DFT results

* NiAgP in F$\bar{4}$3m, No. 216: DFT (r2SCAN) electronic DOS in a window of about ±0.2 eV centered on the Fermi energy 0.638 states/eV per atom, mean Fermi velocity ⟨v$_F$⟩ 6.112 10⁵ m/s
* KPS$_2$ in P$\bar{3}$m1, No. 164: DFT (LDA) (remark: without LO-TO splitting) top zone-centre optical mode 372 cm^-1